{"formula": "Sn_6/(2×1)-O/W(110) (θ_O = 0.5 ML, O at 3-fold hollow sites)", "case": "before reaction with the surface", "xc": "r2SCAN+rVV10", "remark": "this method missed its lab check; the flat form isn't level", "energy of the heaped or upright form relative to the flat-lying form [eV]": 0.70}
{"formula": "Re_4 cluster on the clean GaAs(110) surface", "case": "before reaction with the surface", "xc": "rev-vdW-DF2", "remark": "the same calculation in r2SCAN+rVV10 missed its lab check; may include a change of the surface itself; an atom lies within the surface; rests on an intact structure that is metastable against reacting with the surface; the flat form isn't level", "energy of the heaped or upright form relative to the flat-lying form [eV]": -0.07}